Simulation summary

When Mg2La2BiSbO in Cmcm is calculated with DFT-LDA (remark: doubtful: it includes the strain energy of another functional's geometry), the enthalpy of mixing ΔH<sub>mix</sub> from the I4/mmm end members Mg<sub>2</sub>La<sub>2</sub>Sb<sub>2</sub>O and Mg<sub>2</sub>La<sub>2</sub>Bi<sub>2</sub>O is 2.209 meV atom⁻¹. We ran TM on Mg<sub>4</sub>La<sub>4</sub>BiSb<sub>3</sub>O<sub>2</sub> in Amm2 (remark: doubtful: it includes the strain energy of another functional's geometry) and found that its enthalpy of mixing ΔH<sub>mix</sub> from the I4/mmm end members Mg<sub>2</sub>La<sub>2</sub>Sb<sub>2</sub>O and Mg<sub>2</sub>La<sub>2</sub>Bi<sub>2</sub>O is 1.428 meV atom⁻¹.